* CuGaSe2(110) (I-42d) with a Ca3WO6(010) (P2_1/c) overlayer: r²SCAN+rVV10 W_sep 1.07 J/m^2, shortest interfacial contact distance 1.85 angstrom, interfacial dipole shift -1.25 eV
* YPO4(110) (I4_1/amd) grown on Ba2ZrO4(001) (I4/mmm): r²SCAN+rVV10 with HSE06 band edges band offset VBM(YPO4) − VBM(Ba2ZrO4) -1.46 eV, band offset CBM(YPO4) − CBM(Ba2ZrO4) 1.80 eV
* Si(111) (Fd-3m) with a Ba2PCl(10-14) (R-3m) overlayer: r²SCAN+rVV10 shortest interfacial contact distance 2.30 angstrom
* P4/mmm TaRu(110) on Cmc21 Si2N2O(010): r²SCAN+rVV10 with HSE06 band edges (remark: this method failed a lab check: a barrier's change between two metals on one substrate) electron barrier height 4.17 eV, hole barrier height 2.49 eV
* I41/amd Sn(100) on Fm-3m K2Te(111): r²SCAN+rVV10 (remark: this method failed a lab check: work of separation) W_sep 0.433 J/m^2
* Ga on InAlP2(110): r²SCAN with HSE06 band edges (remark: this method failed a lab check: a barrier's change between two contacts on one III–V crystal; this method failed a lab check: a barrier's change between two nitrides or other such compounds on Si or Ge) electron barrier height 1.21 eV, hole barrier height 1.02 eV
* Pmc21 AlInN2(110) [wurtzite (10-10)] on P-3m1 SrZn2As2(10-11): r²SCAN+rVV10 W_sep 1.37 J/m^2, shortest interfacial contact distance 1.95 angstrom, interfacial dipole shift 0.318 eV
* TaN(10-10) (P-6m2) on a RuS2(100) (Pa-3) substrate: r²SCAN+rVV10 with HSE06 band edges (remark: this method failed a lab check: a barrier's change between two metals on one substrate) electron barrier height 0.614 eV, hole barrier height 1.13 eV
* Sc2SrTe4 in Pnma: r2SCAN r2SCAN work of adhesion to Ag(001) 0.50 J/m^2, wetting ratio W_ad/2γ with Ag(001) (r²SCAN) 0.25
* Rh2PrSi2(104) slab in I4/mmm: r2SCAN γ_surf 1.60 J/m^2
* MgWO4(010) (P2/c) with a GeTe(100) (Fm-3m) overlayer: r²SCAN+rVV10 W_sep 0.330 J/m^2, shortest interfacial contact distance 3.05 angstrom, interfacial dipole shift -0.0643 eV
* MgMoN2(10-10) (P6_3/mmc) with a V(100) (Im-3m) overlayer, coincidence cell 4: r²SCAN+rVV10 (remark: this method failed a lab check: work of separation) W_sep 3.05 J/m^2